Task: estimate the r2SCAN ΔSCF result for the Zr–Na complex (Zr_Si–Na_i) in low quartz (SiO2) (charge +1, atom: Na with 6 O at 2.19 to 2.56 Å and 2 Si at 2.82 to 2.84 Å, part of the defect) (remark: such values missed their lab check, which had only other elements).
Answer: Na 1s XPS chemical shift vs. interstitial Na (q = +1) -0.18 eV, Na 1s initial-state CLS vs. Na_i (q = +1) -0.15 eV and final-state component of the Na 1s CLS (vs. Na_i with q = +1) -0.03 eV